Computed values

With r2SCAN on HSE06 geometries, we obtain for interstitial vanadium (V, which isn't a vacancy) in diamond cubic Si (Fd-3m) (charge +1, spin 2, about D2d symmetry, nucleus: Si with 4 Si at 2.33 to 2.41 Å and 1 V at 2.48 Å, 2.48 Å from the atom with the most spin, mean of 4 alike) (remark: the ground state is unsure; the isotropic part lacks core polarization) an isotropic HFCC of ²⁹Si of 10.2 MHz and a ²⁹Si anisotropic HFCC A_aniso (A∥ = A_iso + 2A_aniso) of -1.83 MHz.